Within r2SCAN, PtCa2Se [R-3m, rhombohedral] is found to have an electron effective mass m* of 0.21 mₑ. LiTlRuH6 [P312] was studied in WC, where its electron effective mass m* equals 0.65 mₑ. Within PBEsol, AlAgSTe [Cc, monoclinic] is found to have an electron effective mass m* of 0.15 mₑ. Within r2SCAN, Y3LaO8 [Cm, monoclinic] is found to have an electron effective mass m* of 0.64 mₑ. Within r²SCAN+rVV10, Tl2MgO2 [R-3m, rhombohedral] is found to have an electron effective mass m* of 0.33 mₑ. Pt2CdBaO6 [Amm2, orthorhombic] was studied in r2SCAN, where its electron effective mass m* equals 1.03 mₑ. Al2K2Se3S [P1, triclinic] was studied in WC, where its electron effective mass m* equals 0.31 mₑ. Within HSE06, SnCu2MgSeTe3 [Cm, monoclinic] is found to have an electron effective mass m* of 0.12 mₑ.